Computed values

[GW (G0W0 from PBE)] rutile MgF2 (P42/mnm), -3.6% biaxial strain in the (001) plane, other dimensions held: calculated direct gap E_g,dir = 11.91 eV [observed: unstrained MgF2 (P42/mnm): band gap = 12.2 eV]
[HSE06@PBE] Ca2LaNbO6 (Fm-3m): calculated direct gap E_g,dir = 4.611 eV